At the HSE06 level, a substitutional nitrogen atom neighboring a substitutional silicon atom (N_Ge–Si_Ge) in Ge (in its lowest form at each charge) shows a formation energy change ΔE_form of the defect in charge state 0 for a -1.5% hydrostatic change in cell volume of -161 meV, a formation energy change ΔE_form of the defect in charge state 0 for a +1.5% hydrostatic change in cell volume of 150 meV, a formation energy relative to the unstrained crystal at -2% biaxial strain in the (001) plane, most stable orientation, defect charge 0 of -328 meV, a formation energy relative to the unstrained crystal at +2% biaxial strain in the (001) plane, most stable orientation, defect charge 0 of 206 meV, a strain-induced shift in formation energy for the lowest-energy defect orientation, uniaxial stress along [110], -1% strain, q = 0 of -125 meV and a strain-induced shift in formation energy for the lowest-energy defect orientation, uniaxial stress along [110], +1% strain, q = 0 of 0 meV.
According to r2SCAN on HSE06 geometries, F on O's site next to F on O's site in α-Al2O3 in R-3c (charge -1, spin 1/2, about C1 symmetry) (remark: this charge is never the stable one) has an integrated spin density summed over all Al sites of 0.66 electrons, an integrated spin density summed over all F sites of 0.05 electrons and an integrated spin density summed over all O sites of 0.29 electrons.